Simulation summary

Within HSE12s, La5Si3O [Fmmm] is found to have a density of states within about 0.4 eV of the Fermi energy of 0.684 states/eV per atom.

Within rev-vdW-DF2, the point defect V(Se) (q = 0) (site 1 of 3) in NbW3S2Se6 [Imm2] (24-atom supercell, elemental reference states) (remark: doubtful: it includes the strain energy of another functional's geometry) is found to have a formation energy E_f of 2.6 eV.

the Ga-Al compound Ga5Al7 [C2/m] was studied in GGA-PBEsol, where its density of states within about 0.4 eV of the Fermi energy equals 0.390 states/eV per atom.

The (110) surface of Sr2PdCuAs4 (strontium palladium copper arsenide) [Amm2] (7.9 Å thick) was studied in HSE, where its calculated electronic band gap equals 0.0 eV.